HSE06+D3 gives HfPtO$_4$ in I4$_1$md a calculated smallest direct gap of 2.866 eV. HSE gives Rb$_2$BaCd$_2$S$_4$ in C2/m a calculated smallest direct gap of 2.763 eV.